The reaction O-H* + Si2H6 → O-SiH3* + SiH4 (first ligand exchange) on amorphous SiO₂ with 4.1×10¹⁴ OH/cm² (1.45 nm² slab cell) was studied in transition-state theory on rev-vdW-DF2//r²SCAN+rVV10 (remark: r2SCAN+rVV10 missed its lab check on barriers; one patch of a glass that a learned potential made), where its log10 of the rate constant in s⁻¹ from the adsorbed state at 300 °C equals -3.9 and its log10 of the rate constant in s⁻¹ from the adsorbed state at 400 °C equals -1.6.
The reaction Si2H5* + H* → SiH2* + SiH4(g) (elimination from an adsorbed fragment; the group's SiH3 leaves with the other site's H) at neighbouring atoms of two dimers in one row (Si-Si2H5 and Si-H) on otherwise H-terminated Si(001)-(2×1) (2.36 nm² slab cell) was studied in transition-state theory on HSE06-D3(BJ)//r²SCAN+rVV10 (remark: not checked against measurements), where its log10(k/s⁻¹) at 400 °C equals -4.7, its log10(k/s⁻¹) at 600 °C equals -0.4, its log10(k/s⁻¹) at 800 °C equals 2.3 and its log10(k/s⁻¹) at 1000 °C equals 4.1.
The reaction AsH2C(CH3)3(g) → AsHC(CH3)3* + H* (dissociative adsorption; AsHC(CH3)3 goes to the Si atom and H to the Ge atom) at neighbouring atoms of two dimers in one row (bare Si and bare Ge) on clean Si(001)-2×1 (2.36 nm² cell) was studied in transition-state theory on RPBE//r²SCAN+rVV10 (remark: r2SCAN+rVV10 missed its lab check on barriers; a state with two lone dangling bonds may have a lower, spin-polarized form), where its log10 of the rate constant in s⁻¹ from the adsorbed state at 400 °C equals 10.1, its log10 of the rate constant in s⁻¹ from the adsorbed state at 600 °C equals 10.7, its log10 of the rate constant in s⁻¹ from the adsorbed state at 800 °C equals 11.1 and its log10 of the rate constant in s⁻¹ from the adsorbed state at 1000 °C equals 11.4.